Computed values

Calculations on 2H-CuGaO2 in P63/mmc (+1.6% biaxial strain in the (0001) plane, other dimensions held) with PBE yield a mean distance to the nearest neighbour of 1.921 Å, a shortest distance from Ga to its first shell of neighbours of 2.041 Å and a longest distance from Ga to its first shell of neighbours of 2.041 Å. With PBEsol, we obtain for tetragonal In1 O6 Pb2 Sb1 in P4/mmm, tetragonal (constrained to the Pb2GaSbO6 lattice) a mean distance to the nearest neighbour of 2.094 Å and a mean distance from the In site to its 6 nearest neighbours of 2.021 Å. With PBEsol, we obtain for trigonal As3 Ga1 In2 in P3m1, trigonal (constrained to the In2GaP3 lattice) a mean distance to the nearest neighbour of 2.453 Å and a mean distance from the As site to its 4 nearest neighbours of 2.486 Å. With PBE, we obtain for trigonal Al1 Ga2 N2 P1 in P3m1, trigonal (+1.5% equibiaxial strain in (0001), other strain components zero) a mean distance to the nearest neighbour of 2.035 Å, a shortest distance from Al to its first shell of neighbours of 1.907 Å and a longest distance from Al to its first shell of neighbours of 2.048 Å. With PBEsol, we obtain for trigonal Au1 Bi1 Pd1 Sn1 in P3m1, trigonal (constrained to the AuCuSnBi lattice) a mean distance to the nearest neighbour of 2.700 Å and a mean distance from the Pd site to its 8 nearest neighbours of 2.758 Å. With r2SCAN, we obtain for rhombohedral Fe1 O3 Sb1 in R3m, rhombohedral (+1.5% strain along the [0001] axis, no transverse cell relaxation) a mean distance to the nearest neighbour of 1.941 Å, a shortest distance from Fe to its first shell of neighbours of 1.920 Å and a longest distance from Fe to its first shell of neighbours of 1.920 Å. With LDA, we obtain for tetragonal Fe1 Mn1 Ni1 Pt1 in P4mm, tetragonal (+3% equibiaxial strain in (100), other strain components zero) a mean distance to the nearest neighbour of 2.528 Å, a shortest distance from Fe to its first shell of neighbours of 2.475 Å and a longest distance from Fe to its first shell of neighbours of 2.686 Å. Calculations on monoclinic ordered Ta1.5Nb1.5CN2 in Pm, monoclinic (-1.5% equibiaxial strain in (010), other strain components zero) with PBE yield a mean distance to the nearest neighbour of 2.080 Å, a shortest distance from Ta to its first shell of neighbours of 2.024 Å and a longest distance from Ta to its first shell of neighbours of 2.176 Å. Calculations on monoclinic molybdenum ditelluride (+1% strain along the [010] axis, no transverse cell relaxation) with r2SCAN+D3(BJ) yield a mean distance to the nearest neighbour of 2.737 Å, a shortest distance from Te to its first shell of neighbours of 2.700 Å and a longest distance from Te to its first shell of neighbours of 2.824 Å. With PBEsol, we obtain for a free-standing 2D crystal of nickel chloride (NiCl2) (in-plane strain: +2.4%, biaxial) a mean distance to the nearest neighbour of 2.378 Å, a height between the outermost atoms of 2.514 Å, a shortest distance from Ni to its first shell of neighbours of 2.378 Å and a longest distance from Ni to its first shell of neighbours of 2.378 Å. Calculations on rhombohedral ordered Sc0.625Al0.375N in R-3m, rhombohedral (-4.5% strain along the [1-100] axis, no transverse cell relaxation) with r2SCAN yield a mean distance to the nearest neighbour of 2.080 Å, a shortest distance from Sc to its first shell of neighbours of 2.165 Å and a longest distance from Sc to its first shell of neighbours of 2.199 Å. Calculations on Pb2SeTe in R-3m (on the lattice of Sn2SeTe) with PBEsol yield a mean distance to the nearest neighbour of 3.024 Å and a mean distance from the Pb site to its 6 nearest neighbours of 3.059 Å. With r2SCAN, we obtain for AgCu2Ge in Pm (on the lattice of AgCu2Sn) a mean distance to the nearest neighbour of 2.618 Å and a mean distance from the Ge site to its 12 nearest neighbours of 2.833 Å. Calculations on ferroelectric orthorhombic zirconia (+2.25% strain along the [001] axis, no transverse cell relaxation) with PBE yield a mean distance to the nearest neighbour of 2.080 Å, a shortest distance from Zr to its first shell of neighbours of 2.049 Å and a longest distance from Zr to its first shell of neighbours of 2.343 Å. Calculations on PtNi3GeSi3 in Pm (+2% biaxial strain in the (001) plane, other dimensions held) with PBEsol yield a mean distance to the nearest neighbour of 2.345 Å, a shortest distance from Ni to its first shell of neighbours of 2.267 Å and a longest distance from Ni to its first shell of neighbours of 2.842 Å. With r2SCAN+D3(BJ), we obtain for rhombohedral Hg1 Pb1 Te2 in R3m, rhombohedral (+3.6% equibiaxial strain in (0001), other strain components zero) a mean distance to the nearest neighbour of 2.939 Å, a shortest distance from Hg to its first shell of neighbours of 2.791 Å and a longest distance from Hg to its first shell of neighbours of 3.162 Å.